{"compound": "Ru at the coincidence interface of Mo(110) with N-terminated wurtzite AlN(000-1)", "system": "one solute atom per 0.84 nm², matched at 6:5 surface cells, rotated by 19.5°, AlN strained by 1.4% and -0.6%", "method": "RPBE", "remark": "the same calculation in r2SCAN missed its lab check; an idealized interface, with no sites tried inside the AlN", "Rice-Wang change in work of separation per solute atom, solute on the Mo fracture surface (negative if embrittling) [eV]": -0.02}
{"compound": "substitutional Mo on the Al sublattice at the NiAl(110)/N-terminated wurtzite AlN(000-1) coincidence interface", "system": "solute coverage 1 atom per 0.93 nm², 8:11 coincidence cell, 12.4° rotation, AlN strained 3.7% and -2.7%", "method": "RPBE", "remark": "the same calculation in r2SCAN missed its lab check; an idealized interface, with no sites tried inside the AlN; the conductor would break within itself first", "solute-induced change in the work of separation per solute atom in the Rice-Wang model, solute on the NiAl side after fracture (negative = embrittling) [eV]": -0.05}